crystal; space group; case; theory; remark; result
CuAu-I ordered In₀.₅Ga₀.₅As; P-4m2, No. 115; antisite As on the Ga sublattice (As_Ga), atomically ordered alloy, global-minimum geometry for each charge state q; HSE; not checked against measurements; "minimum principal component of the elastic dipole tensor for q = 0 (positive = expansive) 3.7 eV; P_2 (q = 0), elastic dipole tensor eigenvalue with P_1 ≤ P_2 ≤ P_3 (positive for expansion) 5.1 eV; largest eigenvalue of the defect force-dipole tensor at charge 0 (positive when the defect expands the lattice) 5.1 eV"
monoclinic gallium oxide; -; Li–vacancy defect pair (Li_Ga–V_O), ground-state configuration in each charge state; HSE; "the supercell may bias an open shell's anisotropy; not checked against measurements"; "lowest principal value of the force dipole tensor at defect charge q = +2, Fermi level at the top of the valence band (positive when it dilates the crystal) 0.6 eV; elastic dipole tensor, middle principal component, q = +2, E_F at VBM, positive if the defect expands the lattice 7.7 eV; largest principal value of the elastic dipole tensor in charge state +2 with the Fermi level at the VBM (positive for lattice expansion) 9.3 eV"
4H-silicon carbide; P6₃mc, No. 186; Ge interstitial (Geᵢ), lowest-energy state along the hop path; GGA-PBEsol; "a rival form or path lies close; not checked against measurements"; "lowest principal value of the force dipole tensor at defect charge q = +2, Fermi level at the top of the valence band (positive when it dilates the crystal) 20.1 eV; elastic dipole tensor, middle principal component, q = +2, E_F at VBM, positive if the defect expands the lattice 20.5 eV; largest principal value of the elastic dipole tensor in charge state +2 with the Fermi level at the VBM (positive for lattice expansion) 20.6 eV"
cubic indium oxide; -; Al substitutional on In (Al_In), ground-state configuration in each charge state; DD-r2SCAN; "the supercell may bias an open shell's anisotropy; not checked against measurements"; "lowest principal value of the force dipole tensor at defect charge q = +1, Fermi level at the top of the valence band (positive when it dilates the crystal) -12.9 eV; elastic dipole tensor, middle principal component, q = +1, E_F at VBM, positive if the defect expands the lattice -9.7 eV; largest principal value of the elastic dipole tensor in charge state +1 with the Fermi level at the VBM (positive for lattice expansion) -9.4 eV"